low-cristobalite SiO2(101) with 4.9 single silanol groups per square nanometre, reaction O-SiMe3* + GaMe3 → O-GaMe2* + SiMe4 (inhibitor's displacement; following O-H* + SiMe3(NMe2) → O-SiMe3* + HNMe2; the grafted Si is bonded to one O of the surface), cell cross-section 1.63 nm² parallel to the surface | HSE06-D3(BJ)//r2SCAN+rVV10 (remark: not checked against measurements) | E_ads before reaction (negative = bound): -0.89 eV | reaction energy with both reactants and products at infinite separation: 0.08 eV | energy change from the separated reactants to the separated products, at the energetically preferred site found: -0.07 eV | reaction energy excluding product desorption (separated reactants to adsorbed products): -0.43 eV | desorption energy E_des (gaseous product): 0.51 eV
OH/H-terminated Si(100)-(2×1), one OH and one H per dimer, with the OH groups all on one side of the row, etch step (*Si)2(*SiH)Si(OH) + HBr(g) → (*Si)2(*SiH)SiBr + H2O(g) (HBr replacing OH), simulation cell with a 1.18 nm² cross-section parallel to the surface | rev-vdW-DF2//r2SCAN+rVV10 (remark: not checked against measurements) | E_ads before reaction (negative = bound): -0.48 eV | energy of the separated products relative to the separated reactants: -0.30 eV | E(adsorbed products) − E(separated reactants): -0.63 eV | desorption energy of the product molecule: 0.34 eV